Calculated properties

Calculations on ordered Ge0.8Si0.2C (#160) with rev-vdW-DF2 yield a ΔEf of 0.78 eV per atom.
Calculations on manganese iron germanide (Mn2Fe3Ge) (#194) with HSE12s (remark: doubtful) yield an atomic volume of 15.7 Å^3/atom.
Calculations on NiPbCl6 (R-3) with PBEsol yield a lowest q = 0 optical phonon frequency ν_opt (minus sign if imaginary) of 60.60 cm⁻¹.
Calculations on Ru2NiGeSi2 (#123) with PBEsol yield an electronic DOS in a window of about ±0.2 eV centered on the Fermi energy of 0.353 states/eV per atom, a GH of 84.54 GPa, a Young's modulus (Voigt–Reuss–Hill average) of 226.5 GPa, an elastic constant C11 of 373.8 GPa, an elastic constant C12 of 153.4 GPa and an elastic constant C13 of 166.8 GPa.
With PBEsol, we obtain for Cd2SnPbP3Bi (#1) an atomic volume of 28.3 Å^3/atom.
With rSCAN, we obtain for intermetallic SrMg6Al2 (#123) (+1.5% biaxial strain in the (001) plane) (remark: doubtful) an electronic DOS in a window of about ±0.2 eV centered on the Fermi energy of 0.338 states/eV per atom and a strain energy Es of 1.756 meV per atom.
With MACE-MPA-0 (machine-learned potential), we obtain for strontium lutetium iron oxide (Sr2LuFeO6) (#225) (remark: not the ground state) a lowest q = 0 optical phonon frequency ν_opt (minus sign if imaginary) of -122.6 cm⁻¹.
With rVV10, we obtain for InSbSe4 (#12) (on the lattice of RhSbSe4) an average nearest-neighbor distance ⟨dNN⟩ of 2.756 Å and a mean In-site bond distance (CN = 6) of 2.763 Å.
Calculations on intermetallic NbSn (#221) with r²SCAN yield a ΔEf of 0.15 eV per atom.
Calculations on intermetallic TiPt8 (#139) (-1% uniaxial strain along [001]) with PET-OMat-S (machine-learned potential) yield a strain energy Es of 0.592 meV per atom and a uniaxial stress σ (positive in tension) of -1.232 GPa.
Calculations on platinum palladium germanide (PtPd2Ge4) (#166) with MACE-MPA-0 (machine-learned potential) yield a GH of 18.74 GPa, a Young's modulus (Voigt–Reuss–Hill average) of 52.96 GPa, an elastic constant C11 of 111.3 GPa, an elastic constant C12 of 95.63 GPa, an elastic constant C13 of 80.96 GPa and an elastic constant C33 of 197.4 GPa.
With GFN1-xTB (tight binding), we obtain for Rh7Ag (Fm-3m) (remark: without LO-TO splitting) a highest optical phonon frequency at Γ of 220 cm⁻¹.